Calculated properties

Calculations on the decomposition of surface-bound CH3CH2CH2 to surface-bound CH3CHCH2 and hydrogen adatom on Rh(111) with harmonic transition-state theory on rev-vdW-DF2 (remark: this method missed its lab check on barriers) yield a log10 of the forward rate constant in s⁻¹ (200 °C) of 11.2, a log10 of the forward rate constant in s⁻¹ (300 °C) of 11.6, a log10 of the forward rate constant in s⁻¹ (400 °C) of 11.8 and a log10 of the backward rate constant in s⁻¹ (300 °C, per site at unit coverages) of 6.9.
Calculations on the reaction (Cp)* → CHCHCHCHCH* on Al-terminated θ-CuAl2(001) with harmonic transition-state theory on RPBE//rev-vdW-DF2 yield a log10 of the forward rate constant in s⁻¹ (200 °C) of -4.0, a log10 of the forward rate constant in s⁻¹ (300 °C) of -1.2, a log10 of the forward rate constant in s⁻¹ (400 °C) of 0.8 and a log10 of the backward rate constant in s⁻¹ (300 °C) of 2.2.